Computed values

Formula; Space group; Case; Method; Result
Cs2Na2Bi; R-3m, rhombohedral; -; r²SCAN+rVV10; "density 3.02 g/cm³; energy above competing phases 55 meV/atom; cohesive energy 1.64 eV/atom; states at Fermi level 0.32 per eV per atom"
Hf8C5; R-3m, rhombohedral; (01-12)-oriented surface; r2SCAN; surface energy 2.0 J/m2